Computed values

- 4H-silicon carbide (P6_3mc), substitutional Cu on the Si site, 4H polytype, charge -2, spin 1/2, on the hexagonal site of Si, about Cs symmetry, nucleus: C with 4 Si at 1.88 to 1.91 Å, 4.75 Å from the atom with the most spin, mean of 2 alike: HSE06 ¹³C hyperfine tensor eigenvalue with the smallest absolute value 5.44 MHz, ¹³C hyperfine tensor eigenvalue with the second-largest absolute value 5.49 MHz, largest-magnitude principal component of the carbon-13 HFC tensor 16.8 MHz, core-polarization contribution to the ¹³C isotropic hyperfine coupling constant -4.08 MHz